Computed values

| formula | space group | case | experiment | functional | remark | result |
|---|---|---|---|---|---|---|
| tetragonal LaVO4 | I4_1/amd, #141 | platinum-on-vanadium substitution (Pt_V), with 12.5% platinum | - | DFT (PBEsol) | - | computed electronic gap between occupied and empty levels 0.459 eV |
| tetragonal Fe5Pt4Pd | P4/mmm, #123 | - | - | DFT (r2SCAN) | - | aggregate shear-wave velocity VS 2.432 km/s; Debye temperature ΘD from the average sound velocity 337.6 K |
| rhombohedral Ca4Ga2Al | R-3m, #166 | neutral missing calcium atom (v_Ca) (11-fold site), pure-element reservoirs, 28-atom supercell | - | DFT (r2SCAN) | - | energy of formation 1.3 eV |
| VMo3Ge5Si3 | Pm | neutral Si vacancy (next to 2 Ge, 2 Mo and 2 V), 24-atom cell, from the pure elements | - | hybrid DFT (HSE06) | doubtful: it includes the strain energy of another functional's geometry | energy of formation 3.8 eV |
| Pd8Te | - | slab model of the (110) surface, ca. 12 Å thick, outermost palladium exchanged for platinum | - | HISS | - | computed energy band gap 0.0 eV |
| tetragonal CsK2RhO2 | I4/mmm, #139 | neutral potassium on the cesium site (K_Cs), pure-element reservoirs, 30-atom supercell | - | r²SCAN+D3(BJ)-ATM | - | energy of formation 0.1 eV |
| orthorhombic BaCu2HfSe4 | I222, #23 | (100)-oriented surface, thickness t = 12.6 Å | - | DFT (LDA) | - | computed energy band gap 1.1 eV |
| rhombohedral Sn3S4Se2 | R3, #146 | 2D sheet, 3-layer | - | HSE06+D3 | doubtful | ionization potential 6.6 eV |
| orthorhombic Sc6Ru5Ge | Immm, #71 | - | - | r²SCAN+D3(BJ)-ATM+SOC | - | computed energy band gap 0.0 eV |
| orthorhombic AuAl | Pnma, #62 | iron-on-gold substitution (Fe_Au), with 12.5% iron | - | PBEsol+DMFT | - | largest local d moment surviving at long times in the paramagnet 1.377 Bohr magnetons; max. instantaneous d moment 1.986 Bohr magnetons |
| TaS2 | R-3m | Mo substituting for Ta, 1 in 8 | - | GAM | - | density of states N(E) averaged over approximately EF ± 0.4 eV 0.487 states/eV per atom |
| orthorhombic CoCu2Pd6 | Immm, #71 | - | - | EAM (force field) | - | bulk elastic modulus 180 GPa |
| chalcopyrite CuGaSe2 | - | tungsten-on-copper substitution (W_Cu), 1-in-10 replacement | undoped CuGaSe2 (chalcopyrite, I-42d): band gap 1.7 eV | hybrid DFT (HSE06) | - | computed maximum gap around the Fermi energy 0.566 eV; computed electronic gap between occupied and empty levels 0.000 eV |
| Cd3InAlO6 | R3m | neutral Cd vacancy (site 1 of 3), 33-atom cell | - | DFT (r2SCAN) | - | average outward displacement of the defect's nearest neighbors 0.317 Å; greatest distance moved by any host atom 0.402 Å |
| trigonal Ga3N2P | P3m1, #156 | silicon-on-gallium substitution (Si_Ga) (next to 1 N), 1-in-12 replacement | - | DFT (PBEsol) | - | density of states N(E) averaged over approximately EF ± 0.4 eV 0.121 states/eV per atom |
| orthorhombic ordered PbS0.125Se0.75Te0.125 | Cmmm, #65 | phosphorus-on-selenium substitution (P_Se) (site 2 of 2), 1-in-12 replacement | - | DFT (PBEsol) | - | substitution energy 1.7 eV |
| tetragonal RuCuAl4 | P4/nbm, #125 | - | - | PET-OMAD-S (machine-learned potential) | - | c44 28.04 GPa; νH 0.370 |
| cubic MgLaRh4 | F-43m, #216 | neutral missing lanthanum atom (v_La), pure-element reservoirs, 24-atom supercell | - | DFT (r2SCAN) | - | energy of formation 3.7 eV |
| Y5Ir2In4 | Pbam | neutral In-on-Ir antisite, 44-atom cell | - | r²SCAN+SOC | - | density of states N(E) averaged over approximately EF ± 0.4 eV 0.510 states/eV per atom |
| monoclinic La3CuO6 | P2/m, #10 | (110)-oriented surface, thickness t = 6.3 Å | - | hybrid DFT (HSE06) | - | computed minimum direct band gap 2.572 eV |
| CaWO4 | I41/amd | F substituting for O, 1 in 24 | - | hybrid DFT (HSE06) | doubtful: two programs disagree under PBEsol | maximum site-projected spin moment 0.328 Bohr magnetons |
| trigonal IrCo4Ni3 | P3m1, #156 | - | - | DFT (PBEsol) | - | aggregate shear-wave velocity VS 3.216 km/s; Debye temperature ΘD from the average sound velocity 479.4 K |
| orthorhombic EuCrO3 | Pnma, #62 | (001)-oriented surface, thickness t = 8.0 Å | - | hybrid DFT (HSE06) | not the ground state; doubtful: a label or description may not fit the structure that was computed | conduction band minimum below the vacuum level 4.7 eV |
| tetragonal FePt2Ni | P4/mmm, #123 | cadmium-on-nickel substitution (Cd_Ni), 1-in-8 replacement | - | DFT (r2SCAN) | doubtful | total magnetic moment per cell 40.21 Bohr magnetons |
| orthorhombic V2TiMoO8 | Immm, #71 | (001)-oriented surface, thickness t = 9.8 Å | - | DFT (PBEsol) | - | surface energy per unit area 0.6 J/m² |
| Pd8CuIn2 | - | slab model of the (100) surface, approximately 13 Å thick, indexed in the unit cell of the ordered structure | - | DFT (PBEsol) | - | cell length a 4.046 Å; length of lattice vector b 6.209 Å; average nearest-neighbor distance 2.653 Å; thickness excluding van der Waals radii 12.31 Å |
| IrRh3 | - | slab model of the (111) surface, ca. 11 Å thick, outermost iridium exchanged for cobalt | - | DFT (PBEsol) | - | average nearest-neighbor distance 2.613 Å; thickness excluding van der Waals radii 8.634 Å; distance from a substituent to the closest unsubstituted atom of the slab 2.587 Å |
| Na2CdSTe | P3m1 | - | - | PBEsol+D3(BJ) | - | computed maximum gap around the Fermi energy 1.342 eV; computed electronic gap between occupied and empty levels 1.342 eV |
| delta-Sb2Te | - | bromine-on-tellurium substitution (Br_Te) (3-fold site), 1-in-12 replacement | - | HSE06+D3(BJ) | - | substitution energy 0.1 eV |
| rhombohedral Sc7NiBr12 | R-3, #148 | - | - | hybrid DFT (HSE06) | doubtful | computed maximum gap around the Fermi energy 0.998 eV |
| tetragonal ScTi2Ir9 | P4/mmm, #123 | - | - | hybrid DFT (HSE06) | - | ΔEf -0.8 eV per atom |
| tetragonal Ti3MoCo2 | P4/mmm, #123 | - | - | DFT (PBEsol) | - | density of states N(E) averaged over approximately EF ± 0.2 eV 0.881 states/eV per atom; polycrystalline shear modulus in the Voigt-Reuss-Hill approximation 53.75 GPa; E_VRH 147.3 GPa; c11 258.1 GPa; c12 199.0 GPa; c13 116.5 GPa |